Calculated properties

When Ca₂Ni₉O₁₃ in C2/m is calculated with r2SCAN+U, the computed Eg (insulating spin channel) is 2.37 eV.

We ran r²SCAN on Zr₈In in I4/mmm and found that its main component Vzz of the EFG tensor at In is -3.06 ×10²¹ V/m², its In-site field-gradient asymmetry parameter is 0.00, its unsigned quadrupole coupling constant (QCC) of In is 57.2 MHz and its highest NQR transition frequency for In is 9.53 MHz.

When KSmP₂S₇ in P2₁/c is calculated with r²SCAN, the hole effective mass along the c axis is 2.2 mₑ, the mh* (∥ b) is 3.6 mₑ and the effective mass of holes in the a direction is 15 mₑ.

When YMg₅Ag in Cmcm is calculated with r²SCAN, the λ at the reflectance dip is 430 nm and the R at the reflectance dip is 67 %.

We ran r²SCAN on CaPd₄Si₂ in P4₂/mnm and found that its minimum Pd–Si interatomic distance is 2.45 Å and its minimum Ca–Si interatomic distance is 3.00 Å.

We ran r2SCAN+rVV10 on Sr₂ScGaTe₅ in Cmc2₁ and found that its shear modulus G is 20.2 GPa, its modulus of elasticity in tension is 51.3 GPa, its Poisson's ratio (μ) is 0.27, its volumetric mass density is 5.38 g/cm3, its bulk modulus −V(∂P/∂V) is 36.3 GPa and its universal anisotropic index is 0.64.

When Sc₃TaN₄ in Cmmm is calculated with r²SCAN, the λ at the reflectance dip is 500 nm and the R at the reflectance dip is 4 %.

We ran r2SCAN+rVV10 on CsLaSnBr₆ in P312 and found that its computed minimum vertical band gap in the presence of SOC is 3.25 eV.

We ran r²SCAN on Y₃NS₂ in Immm and found that its average volume per atom is 19 Å³ per atom.

When Nb₄CoPt₃ in Pmm2 is calculated with r²SCAN, the volumetric mass density is 13.3 g/cm3.

We ran r2SCAN+rVV10 on GaCmI in P3̄m1 and found that its formation energy per atom including spin-orbit coupling is -1.080 eV atom⁻¹ and its N(EF) including spin-orbit coupling is 0.08 per eV per atom.

When C₁₄H₈S₄ in Cc is calculated with r2SCAN+rVV10, the elastic constant C44 is 5.9 GPa, the elastic constant C55 is 2.1 GPa, the elastic constant C66 is 5.9 GPa, the elastic constant C15 is -0.2 GPa, the elastic constant C25 is -0.3 GPa and the elastic constant C35 is -0.4 GPa.

When C16H16F3NO4 in P-1 is calculated with r2SCAN+rVV10, the E(VB) − E(VB−1) is 0.03 eV.

When Y₃Ni₂PdAl₃ in P6̄2m is calculated with r²SCAN, the mean net atomic charge of Y from Bader analysis is 1.57 e, the mean net atomic charge of Ni from Bader analysis is -1.72 e, the mean net atomic charge of Pd from Bader analysis is -2.95 e and the mean net atomic charge of Al from Bader analysis is 0.56 e.

We ran r²SCAN on Nb₂VAuN in P4/mmm and found that its main component Vzz of the EFG tensor at Nb is -13.5 ×10²¹ V/m², its Nb-site field-gradient asymmetry parameter is 0.61, its unsigned quadrupole coupling constant (QCC) of Nb is 104 MHz, its highest NQR transition frequency for Nb is 16.8 MHz, its main component Vzz of the EFG tensor at V is -6.07 ×10²¹ V/m² and its V-site field-gradient asymmetry parameter is 0.00.

When Cs4KAt5 in I4/mmm is calculated with r2SCAN+rVV10, the mean Cs Bader volume is 42.5 Å³, the mean K Bader volume is 26.6 Å³ and the mean At Bader volume is 71.3 Å³.